monoclinic ZrO2 (space group P21/c), Cl on O's site next to Nb on Zr's site, charge +1, spin 1/2, on the O site with 3 Zr at a mean 2.09 Å, about C1 symmetry, nucleus: Cl with 1 Nb at 2.37 Å, 2 Zr at 2.45 to 2.62 Å and 3 O at 2.63 to 2.70 Å, part of the defect, 2.37 Å from the atom with the most spin by r2SCAN on HSE06 geometries (remark: the sign means little, as η is near 1) → ³⁵Cl quadrupole coupling constant -12.5 MHz